When perovskite potassium zinc fluoride is calculated with r2SCAN meta-GGA, the computed band gap is 4.6 eV.
We ran HSE06 hybrid DFT on Zn₂HfSnO₆ in P2₁/c, monoclinic and found that its computed band gap is 4.2 eV.
We ran PBEsol0 on SrMgPO4F in C2/c (on the lattice of CaMgPO4F) and found that its computed band gap is 8.7 eV.
We ran DFT (PBEsol) on AgHg₂InSe₄ in I4̄2m, tetragonal and found that its GH is 14.33 GPa, its Young's modulus (Voigt–Reuss–Hill average) is 39.42 GPa, its C11 is 63.61 GPa, its C12 is 47.69 GPa, its C13 is 47.48 GPa and its C33 is 62.69 GPa.
We ran MACE-MPA-0 (machine-learned potential) on LaNi₃Cu₂ in P6/mmm, hexagonal and found that its formation energy is -0.3 eV per atom. In experiments on LaNi3Cu2 (P6/mmm), the formation enthalpy is -128.3 kJ/mol (298 K).
When A15 V3Sn in Pm-3n (+0.5% biaxial strain in the (001) plane) is calculated with CHGNet 0.3.0 (machine-learned potential) (remark: without LO-TO splitting), the highest Γ-point phonon frequency is 218 1/cm.
When SrMg₂As₂ in C2/m, monoclinic is calculated with vdW-DF3-opt1, the computed band gap is 1.4 eV.
When Ru₂AgCu₅ in P4/mmm, tetragonal is calculated with DFT (PBEsol), the mean density of states in a window of roughly ±0.2 eV centred on EF is 0.573 states/eV per atom.
We ran HSE06 hybrid DFT on Rh₂CuZn₃ in Cmmm, orthorhombic (remark: without LO-TO splitting) and found that its highest Γ-point phonon frequency is 251 1/cm.
When copper chromium diselenide (CuCrSe₂) in R3m, rhombohedral is calculated with MACE-MPA-0 (machine-learned potential), the lowest Γ-point phonon frequency excluding acoustic modes (imaginary reported as negative) is 71.60 1/cm.
When Y₂HfTiN₂O₄ in C2, monoclinic is calculated with DFT (PBEsol), the εs is 43.
We ran DFT (PBEsol) on NbGeAs in P4/nmm, tetragonal and found that its room-temperature resistivity is 55 micro-ohm cm.
We ran BEEF-vdW on LaIn₂BiTe₄ in P2/m, monoclinic ((001) biaxial strain, ε = +2.4%) and found that its strain energy per atom is 5.417 meV/atom and its average in-plane stress (tensile positive) is 0.935 GPa.
We ran HSE06 hybrid DFT on Ti₃MoNi₂ in P4/mmm, tetragonal (remark: doubtful: it includes the strain energy of another functional's geometry) and found that its formation energy is -0.2 eV per atom.
When CdIn2SiO6 in R3 (+0.75% biaxial strain in the (0001) plane) is calculated with r2SCAN meta-GGA, the computed minimum vertical band gap is 2.190 eV.
When WPt5 in R32 is calculated with DFT (PBEsol), the atomic volume is 15 Å³/atom.